First-principles data

## Co5Pt3Pd2 in P4/mmm
PET-OMat-S (machine-learned potential) results
bulk modulus: 152 GPa

## La8As5S3 in R-3m
DFT (r2SCAN) results
bulk modulus: 74 GPa

## AlPt₃Fe₂ in Cmmm
EAM (force field) results
bulk modulus: 209 GPa

## NiCaSiGe₂ in I4mm
DFT-PBEsol results
bulk modulus: 94 GPa

## PtTi₂Si₂ in P4/mbm
PET-MAD-S 1.6 (machine-learned potential) results
bulk modulus: 155 GPa

## CoRh in P4/mmm
PET-OMat-S (machine-learned potential) results
bulk modulus: 68 GPa

## Al₃In₂P₂As₃ in Imm2
SevenNet-0 (machine-learned potential) results
bulk modulus: 63 GPa

## CuScOS in R-3m
DFT-PBEsol results
bulk modulus: 137 GPa

## PtIrRu₄W₂ in Amm2
DFT-PBEsol results
bulk modulus: 350 GPa

## Pd₇Pt₂ in P-31m
MACE-MPA-0 (machine-learned potential) results
bulk modulus: 170 GPa

## FeZrHf₅As₂ in Amm2
DFT (r2SCAN) results
bulk modulus: 142 GPa

## AlAgCu₄Co₂ in Pmm2
MACE-MPA-0 (machine-learned potential) results
bulk modulus: 130 GPa

## RuNbC in P4/nmm
DFT (r2SCAN) results
bulk modulus: 288 GPa

## Pd8In in I4/mmm
PET-OMAD-S (machine-learned potential) results
bulk modulus: 182 GPa

## NiFe₃Mn in R3m
PET-OMat-S (machine-learned potential) results
bulk modulus: 110 GPa

## Ga₆AsN₅ in P31m
DFT (r2SCAN) results
bulk modulus: 161 GPa

## MnAgBr₃ in C2/m
MACE-MPA-0 (machine-learned potential) results
bulk modulus: 13 GPa

## Zr₅TeS₃ in Cm
PET-OMat-S (machine-learned potential) results
bulk modulus: 80 GPa

## In₇AlHg₂Sb₈Te₂ in Pm
PET-OMAD-S (machine-learned potential) results
bulk modulus: 41 GPa

## InCdZnNaS₄ in Cm
MACE-MPA-0 (machine-learned potential) results
bulk modulus: 42 GPa

## BPSe₄ in I-4
DFT-PBEsol results
bulk modulus: 31 GPa

## Rb3AuBr2 in Immm
MACE-MPA-0 (machine-learned potential) results
bulk modulus: 13 GPa

## Pb₃Mg₄Ba₄Ge in I4mm
PET-OMAD-S (machine-learned potential) results
bulk modulus: 28 GPa

## ZnHgGe2P3As in P1
DFT (r2SCAN) results
bulk modulus: 76 GPa

## Li2IrSi3 in P63/mmc
MACE-MPA-0 (machine-learned potential) results
bulk modulus: 90 GPa

## AlNi₈ in I4/mmm
PET-OMat-S (machine-learned potential) results
bulk modulus: 196 GPa

## GaAl₃Mn₄Ir₄Fe₄ in P-43m
DFT (r2SCAN) results
bulk modulus: 150 GPa

## ScZrCoGe2 in C2/m
DFT-PBEsol results
bulk modulus: 140 GPa

## NaBaSrO6At in F-43m
DFT-PBEsol results
bulk modulus: 83 GPa

## Ba4Au3 in C2/m
DFT-PBEsol results
bulk modulus: 22 GPa

## Zr2Ta2MoC5 in Imm2
PET-OMat-S (machine-learned potential) results
bulk modulus: 277 GPa

## GaAl₃Rh₈Fe₂Ag₂ in I4/mmm
DFT-PBEsol results
bulk modulus: 209 GPa